Calculated properties

RbKAs [R-3m] / r2SCAN / bulk modulus: 17 GPa
sodium barium oxide Na2BaO [P4/nmm] / r2SCAN / resistivity at 300 K: 10.1 μΩ cm
lithium beryllium gallium selenide LiBe2GaSe4 [Pc] / r2SCAN+rVV10 / net moment: 0.00 μB per atom
barium magnesium cadmium arsenide BaMgCdAs2 [Cmme], carriers: both / HSE06 / least vertical distance from the electrons' band to the next, near its edge, in HSE06, up to 5 eV: 0.37 eV / hole mass in HSE06, in the lightest direction: 0.11 mₑ / hole mass in HSE06, in the heaviest direction: 1.14 mₑ / assured density-of-states mass of the holes in HSE06: 0.47 mₑ / complexity factor of the holes in HSE06: 2.3 / assured complexity factor of the holes in HSE06: 2.3
Rb2Nb3W3O14F4 [Pmm2] / r2SCAN / least plasma energy over polarisations: 0.42 eV / ratio of the second-greatest to the greatest of the three principal plasma energies: 0.51 / share of sunlight that a flat surface absorbs: 68 % / transmittance of daylight through a film 10 nm thick: 84 % / plasmonic quality −ε1/ε2 at 633 nm: 0.00 / reflectance at 633 nm: 14 %
Mg6Cd2SeS7 [P3m1] / r2SCAN / density: 2.95 g/cm³ / energy above competing phases: 28 meV/atom / cohesive energy: 3.65 eV/atom
thallium iron oxide TlFeO3 [Pnma], (120) face / r2SCAN+U / surface energy: 1.09 J/m²
MgAl2O4 spinel [Fd-3m], temperature: 300 / Boltzmann equation in the hybrid HSE06 / mean lattice thermal conductivity at 300 K by the Boltzmann equation in HSE06: 36.16 W/(m K) / lattice thermal conductivity in its worst direction at 300 K by the Boltzmann equation in HSE06: 36.16 W/(m K) / ratio of the best direction's lattice thermal conductivity to the worst's at 300 K by the Boltzmann equation in HSE06: 1.00 / mean width of the phonons, as a share of their frequency, at 300 K by the Boltzmann equation in HSE06: 0.79 % / share of the lattice thermal conductivity that is tunnelling between modes at 300 K by the Boltzmann equation in HSE06: 3.45 % [experiment: thermal conductivity = 0.15 W/(cm K) (spinel, single crystal, 298 K)]